Calculated properties

Compound	Symmetry	System	measured	Method	Remark	Result
an extra O atom in amorphous Ru37Ta37N26	-	mean over cells, without zero-point energy	-	r²SCAN	not checked against measurements; a learned potential made the glass	solution energy per atom at the energetically most favourable site, relative to spin-triplet O2(g) -3.43 eV
MoF6(ads) on β-Mo2N(001) (Mo/N-term.)	-	-	-	rev-vdW-DF2	this method missed its lab check	chemisorption or physisorption energy (negative if bound) -3.83 eV; formation energy (reference species: Mo(s), HF(g), H2(g)) -5.27 eV
clean Cu(111) surface	-	Zn atom (bonded to 2 Cl, and to 3 Cu of the surface) of intact adsorbed ZnCl2, θ = 1.14 nm⁻²	-	RPBE ΔSCF on r²SCAN+rVV10 geometries	not checked against measurements; at best metastable, as a reacted form is lower	zinc 2p3/2 core-electron binding energy shift (ΔCEBE) from Zn bonded to 2 Cl in gaseous ZnCl2, after addition of the work function of the surface without adsorbate -4.35 eV
low-density amorphous structure of InGaZnO4 at 4.75 grams per cubic centimetre	-	In atom (bonded to 5 O at 2.12 to 2.24 Å), defect-free, melt-quenched sample 7	-	HSE06 on r²SCAN geometries	such values missed their lab check, which had only other elements; a learned potential made the glass	C_Q(¹¹⁵In) -156 MHz
bixbyite-type In2O3(111) prefluorinated with 3.4 F/nm² in bridge sites, after uptake of 4.5 HF/nm²	-	reaction HF(g) → HF(surface, split or whole), cell area 1.78 nm²	-	rev-vdW-DF2//r²SCAN+rVV10	not checked against measurements; a rebuilt layer, which a real surface needn't reach	avg. reaction energy, zero to current coverage -1.08 eV; mean differential reaction energy over the coverage step from 3.4 per nm² to this coverage -1.06 eV
Ca2Pd3Sb4	#139	relaxed using the r2SCAN functional	-	PBEsol	-	average Fermi velocity 5.61 ×10⁵ m/s
monoclinic HfO2	-	scandium-hydrogen pair (Sc_Hf–H_i), charge 0, C1 symmetry, local vibrational mode: the 2nd highest of 3, a bend or wag of H across its bond to O	-	r²SCAN	-	proportion of the vibrational mode's kinetic energy localised on the hydrogen of the defect 0.89; normalized kinetic energy distribution (KED) weight in the mode for a neighboring O atom 0.98 Å away from the defect's H 0.05
gas-phase dissociative electron attachment e⁻ + AsH2(OMe) → AsH(OMe)⁻ + H	-	-	-	r²SCAN-D4//ωB97X-D3(BJ)	not checked against measurements	thermodynamic threshold energy at 0 K 1.93 eV
gaseous ReMe4	-	name: tetramethylrhenium	-	ωB97M-V//ωB97X-D3(BJ)	not checked against measurements	adiabatic ionization energy (AIE) 6.22 eV; E(neutral) − E(anion) with both at the neutral equilibrium geometry 0.45 eV; AEA 0.72 eV; first VDE of the corresponding monoanion 0.89 eV
aqueous-phase ligand exchange [Pd(H2O)4]²⁺ + NO3⁻ → [Pd(NO3)(H2O)3]⁺ + H2O	-	ligand, in any protonation state: nitrate	-	PBE0-D3(BJ)/SMD//B3LYP-D4 with no outer waters	the same calculation in ωB97M-V/SMD missed its lab check; the method's mean absolute error on like measurements is 8.8 log units	common logarithm of the equilibrium binding constant at 25 °C 5.4
Si	-	tantalum interstitial (Ta_i), minimum-energy configuration at every charge state	Si (Fd-3m): defect level below the conduction band 0.58 eV (for Ta, donor, probably interstitial)	HSE06	the spin is unsure	E(0/+1) - E_VBM 0.62 eV; d(ET − EV)/dp, +1/0 level -16 meV/GPa; d(EC − ET)/dp, +1/0 level -2 meV/GPa
C in place of one Ti atom 1.3 Å below the Si-terminated C49-TiSi2(021) surface	-	axes a < c < b, C relaxes off the site	-	BEEF-vdW on rescaled rev-vdW-DF2 geometries	the same calculation in rev-vdW-DF2 missed its lab check on pure metals; the real surface would probably be partly covered by its own adatoms	E_sub (C from CH4(g) − 2 H2(g), Ti to Ti(s)) 4.79 eV; E_seg (vs. equivalent site 4.5 Å deep, negative when this site is preferred) -0.89 eV